First-principles data

Crystal & Case & Method & Remark & Result \\
\hline
substitution step from [NbO(OH)4(H2O)]⁻ to [NbOF(OH)3(H2O)]⁻ in water (HF consumed, H2O released) & - & ωB97M-V/SMD//B3LYP-D4 with 12 explicit outer waters & not checked against measurements, and ωB97M-V/SMD's mean absolute error on binding constants is 1.8 log units & common logarithm of the reaction equilibrium constant at 25 °C 5.7; ΔG° of reaction at 25 °C -32.8 kJ/mol \\
the aqueous equilibrium [Zr(OH)4(H2O)2] + C2H5NO2 ⇌ [Zr(C2H4NO2)(OH)3(H2O)] + 2 H2O & ligand, in any protonation state: acetohydroxamate & ωB97M-V/C-PCM//B3LYP-D4 with no outer waters & not checked against measurements, and ωB97M-V/SMD's mean absolute error on binding constants is 8.1 log units & common logarithm of the reaction equilibrium constant at 25 °C 9.3 \\
[Hf(OH)6]²⁻(aq) + C4H6O6(aq) ⇌ [Hf(C4H3O6)(OH)3(H2O)]²⁻(aq) + 2 H2O & ligand, in any protonation state: L-tartrate & PBE0-D3(BJ)/SMD//B3LYP-D4 with no outer waters & not checked against measurements, and ωB97M-V/SMD's mean absolute error on binding constants is 8.1 log units & common logarithm of the reaction equilibrium constant at 25 °C 24.4 \\
uptake of one C2H5NO2 molecule by [WO2(OH)2(H2O)2](aq) to produce [WO2(C2H4NO2)(OH)(H2O)](aq) with loss of 2 H2O & ligand, in any protonation state: glycinate & ωB97M-V/SMD//B3LYP-D4 with no outer waters & not checked against measurements, and ωB97M-V/SMD's mean absolute error on binding constants is 8.1 log units & common logarithm of the reaction equilibrium constant at 25 °C 4.3; ΔG° of reaction at 25 °C -24.3 kJ/mol \\
substitution step from [TaO(OH)4(H2O)]⁻ to [Ta(HPO4)(OH)4(H2O)]⁻ in water (H3PO4 consumed, H2O released) & ligand, in any protonation state: phosphate & DLPNO-CCSD(T)/CBS//B3LYP-D4 plus ωB97M-V/SMD solvation with no outer waters & not checked against measurements, and ωB97M-V/SMD's mean absolute error on binding constants is 8.1 log units & common logarithm of the reaction equilibrium constant at 25 °C 9.8 \\
reaction of [MoO4]²⁻ with C6H8O7 in water to give [MoO2(C6H5O7)(OH)]²⁻ and H2O & ligand, in any protonation state: citrate & ωB97M-V/SMD//B3LYP-D4 with 12 explicit outer waters & not checked against measurements, and ωB97M-V/SMD's mean absolute error on binding constants is 1.8 log units & common logarithm of the reaction equilibrium constant at 25 °C 7.0; ΔG° of reaction at 25 °C -40.0 kJ/mol \\
substitution step from [WO(O2)2(OH)(H2O)]⁻ to [WO(HO2)(O2)2(H2O)]⁻ in water (H2O2 consumed, H2O released) & ligand, in any protonation state: peroxide & DLPNO-CCSD(T)/CBS//B3LYP-D4 plus ωB97M-V/SMD solvation with no outer waters & not checked against measurements, and ωB97M-V/SMD's mean absolute error on binding constants is 8.1 log units; a structure keeps a stray imaginary mode & common logarithm of the reaction equilibrium constant at 25 °C -0.9 \\
the aqueous equilibrium [Hf(OH)4(H2O)2] + H2PO2⁻ + H⁺ ⇌ [Hf(H2PO2)(OH)3(H2O)2] + H2O & ligand, in any protonation state: hypophosphite & ωB97M-V/SMD//B3LYP-D4 with no outer waters and a literature proton hydration energy & not checked against measurements, and ωB97M-V/SMD's mean absolute error on binding constants is 8.1 log units & common logarithm of the reaction equilibrium constant at 25 °C 11.4; ΔG° of reaction at 25 °C -65.3 kJ/mol \\
substitution step from [Ge(OH)5]⁻ to [Ge(H3SiO4)(OH)4]⁻ in water (H4SiO4 consumed, H2O released) & ligand, in any protonation state: silicate & r²SCAN-D4/SMD//B3LYP-D4 with 12 explicit outer waters & not checked against measurements, and ωB97M-V/SMD's mean absolute error on binding constants is 1.8 log units & common logarithm of the reaction equilibrium constant at 25 °C 0.1 \\
the aqueous equilibrium [As(OH)3] + C2H5NO2 ⇌ [As(C2H4NO2)(OH)2] + H2O & ligand, in any protonation state: glycinate & ωB97M-V/C-PCM//B3LYP-D4 with no outer waters & not checked against measurements, and ωB97M-V/SMD's mean absolute error on binding constants is 8.1 log units & common logarithm of the reaction equilibrium constant at 25 °C -4.8 \\
the aqueous equilibrium [NbO(OH)4(H2O)]⁻ + H3PO4 ⇌ [NbO(HPO4)(OH)2(H2O)]⁻ + 2 H2O & ligand, in any protonation state: phosphate & LC-ωPBE-D3(BJ)/SMD//B3LYP-D4 with no outer waters & not checked against measurements, and ωB97M-V/SMD's mean absolute error on binding constants is 8.1 log units & common logarithm of the reaction equilibrium constant at 25 °C 15.1 \\
aqueous speciation reaction [TaO(OH)3(H2O)2] + Br⁻ + H⁺ = [TaBr(OH)4(H2O)] + H2O & - & LC-ωPBE-D3(BJ)/SMD//B3LYP-D4 with no outer waters and a literature proton hydration energy & not checked against measurements, and ωB97M-V/SMD's mean absolute error on binding constants is 8.1 log units & common logarithm of the reaction equilibrium constant at 25 °C 7.3 \\
substitution step from [Si(OH)4] + C3H6O3 to [Si(C3H5O3)(OH)3] + H2O in water & ligand, in any protonation state: L-lactate & r²SCAN-D4/SMD//B3LYP-D4 with no outer waters & not checked against measurements, and ωB97M-V/SMD's mean absolute error on binding constants is 8.1 log units & common logarithm of the reaction equilibrium constant at 25 °C -2.7 \\
the aqueous equilibrium [MoO2(H2PO4)(OH)(H2O)2] + H3PO4 ⇌ [MoO2(H2PO4)2(H2O)2] + H2O & ligand, in any protonation state: phosphate & ωB97M-V/SMD//B3LYP-D4 with 12 explicit outer waters & not checked against measurements, and ωB97M-V/SMD's mean absolute error on binding constants is 1.8 log units & common logarithm of the reaction equilibrium constant at 25 °C -0.7; ΔG° of reaction at 25 °C 4.0 kJ/mol \\
reaction of [GeF(OH)5]²⁻ with HF in water to give [GeF2(OH)4]²⁻ and H2O & - & DLPNO-CCSD(T)/CBS//B3LYP-D4 plus ωB97M-V/SMD solvation with no outer waters & not checked against measurements, and ωB97M-V/SMD's mean absolute error on binding constants is 8.1 log units & common logarithm of the reaction equilibrium constant at 25 °C 10.4 \\
substitution step from [NbO(OH)4(H2O)]⁻ to [NbO(H3SiO4)(OH)3(H2O)]⁻ in water (H4SiO4 consumed, H2O released) & ligand, in any protonation state: silicate & PBE0-D3(BJ)/SMD//B3LYP-D4 with no outer waters & not checked against measurements, and ωB97M-V/SMD's mean absolute error on binding constants is 8.1 log units & common logarithm of the reaction equilibrium constant at 25 °C 4.6 \\